First-principles data

## Ta6Pt7 in R-3m
N12 results
average volume per atom: 16.3 Å3/atom

## Pd8TeSe in C2, +1% biaxial strain in the (001) plane
HSE03 results
computed E_gap: 0.00 eV

## BGa2N3 in Imm2, #44, under 10 GPa pressure
r²SCAN results
remark: without LO-TO splitting
maximum zone-center phonon frequency (no LO-TO splitting): 948 cm^-1

## La2NiO6V in R-3, #148
HSE results
remark: not the ground state
highest spin moment of any atom: 1.726 μ_B